ScPt2Ga4 (R-3m) by DFT (r2SCAN) → atomic volume 16.6 Å3/atom
Sr9Ni3O14 (Pmmm) by DFT (r2SCAN) → atomic volume 14.2 Å3/atom
Nb3N (Pnma) by DFT (r2SCAN) → atomic volume 15.1 Å3/atom
Pt4CuSb3 (P4/mmm) by r2SCAN+rVV10 → atomic volume 21.7 Å3/atom
Ca4HfAs4 (C2/m) by DFT (r2SCAN) → atomic volume 26.1 Å3/atom
BiCuNi2O6 (Pc) by r2SCAN+U+rVV10 → atomic volume 10.3 Å3/atom
BiGa2O5 (Pnma) by r2SCAN+rVV10 → atomic volume 11.5 Å3/atom
Mn4Si3 (R-3), without spin polarization by DFT (r2SCAN) → atomic volume 10.6 Å3/atom
Ca3LaGaSb4 (P-1) by DFT (r2SCAN) → atomic volume 31.4 Å3/atom
ErHfCoSi2 (C2/m), without spin polarization by DFT (r2SCAN) → atomic volume 16.6 Å3/atom
K5HfO3N (P21/c) by DFT (r2SCAN) → atomic volume 31.9 Å3/atom
ScCrTaO7 (P-3m1) by r2SCAN+rVV10 → atomic volume 14.3 Å3/atom
NiCuSi2 (I-4m2) by DFT (r2SCAN) → atomic volume 12.6 Å3/atom
Sc4As2S3 (P21/m) by r2SCAN+rVV10 → atomic volume 21.1 Å3/atom
Mg3MnRu3Sb3O20 (Cmm2) by DFT (r2SCAN) → atomic volume 10.7 Å3/atom
Zr5GaBi (P-6) by DFT (r2SCAN) → atomic volume 22.5 Å3/atom